Calculated properties

When Li4Y3LuPt4Ge4 [P-43m] is calculated with ωB97X (remark: doubtful: it includes the strain energy of another functional's geometry), the enthalpy of mixing ΔH_mix from the F-43m end members LiLuPtGe and LiYPtGe is 0.491 meV per atom.